Simulation summary

Zr in place of one Si atom in the top plane of the Si-terminated tetragonal MoSi2(112) surface by rev-vdW-DF2 (remark: this method missed its lab check on pure metals) => substitution energy E_sub (Zr on the Si site, elemental solid reference states) -0.27 eV, solute segregation energy (zero at the corresponding site 4.4 Å deep, negative where this site is more stable) -1.49 eV
single Cl dopant replacing a host atom 4.2 Å under the Ru(0001) surface by rev-vdW-DF2 (remark: this method missed its lab check on pure metals) => substitutional formation energy E_f (μ_Cl from gaseous HCl minus 1/2 H2, μ_Ru from bulk solid Ru) 4.26 eV
As in place of one Si atom in the top plane of the Si/Ti-terminated C54-TiSi2(131) surface, axes a < b < c by r²SCAN+rVV10 on rescaled rev-vdW-DF2 geometries (remark: the same calculation in rev-vdW-DF2 missed its lab check on pure metals) => reaction energy of As-for-Si substitution by AsH3 gas, with 3/2 H2(g) and solid Si as by-products -1.52 eV, solute segregation energy (zero at the corresponding site 4.6 Å deep, negative where this site is more stable) -0.79 eV
Cl in place of one Si atom in the top plane of the Si-terminated NiSi2(111) surface, Cl relaxes off the site by r²SCAN+rVV10 on rescaled rev-vdW-DF2 geometries (remark: the same calculation in rev-vdW-DF2 missed its lab check on pure metals; metastable, as the impurity lies lower away from the site) => substitutional formation energy E_f (μ_Cl from gaseous HCl minus 1/2 H2, μ_Si from bulk solid Si) 0.36 eV, solute segregation energy (zero at the corresponding site 4.6 Å deep, negative where this site is more stable) -3.13 eV
Ir on W's site in amorphous WSi2, mean over sites by r²SCAN (remark: not checked against measurements; a learned potential made the glass) => substitutional energy with respect to bulk iridium and bulk tungsten -0.77 eV
(100) face of palladium with one aluminum atom incorporated substitutionally in its first atomic layer by r²SCAN+rVV10 on rescaled rev-vdW-DF2 geometries (remark: the same calculation in rev-vdW-DF2 missed its lab check on pure metals) => substitution energy E_sub (Al on the Pd site, elemental solid reference states) -2.52 eV, solute segregation energy (zero at the corresponding site 3.9 Å deep, negative where this site is more stable) 0.38 eV
O in place of one Ni atom 3.8 Å below the Ni-terminated δ-Ni2Si(100) surface, axes b < a < c, O relaxes off the site by RPBE on rescaled rev-vdW-DF2 geometries (remark: the same calculation in rev-vdW-DF2 missed its lab check on pure metals; the clean slab may be magnetic) => substitution energy with O referenced to gas-phase H2O minus H2 and Ni to ferromagnetic bulk Ni 2.84 eV
Sb in place of one Ni atom 0.5 Å below the Ni/Si-terminated NiSi(111) surface, axes b < a < c by r²SCAN+rVV10 on rescaled rev-vdW-DF2 geometries (remark: the same calculation in rev-vdW-DF2 missed its lab check on pure metals; a host atom moved far off its site; metastable, as the impurity lies lower away from the site) => Sb_Ni defect formation energy with chemical potentials from gas-phase SbH3 minus 3/2 H2 for Sb and the ferromagnetic elemental solid for Ni -0.45 eV